DFT results

| Formula | System | Method | Remark | Transition level above valence band of amorphous InGa3Zn2O8 (+1/0) [eV] |
|---|---|---|---|---|
| C_O with added H near the a-HfO$_{2}$/a-InGa$_{3}$Zn$_{2}$O$_{8}$ interface | at a depth of 1.9 Å in amorphous InGa$_{3}$Zn$_{2}$O$_{8}$ from interface 1 | HSE | one site in one model; one charge is only metastable; this method missed its lab check | 3.90 |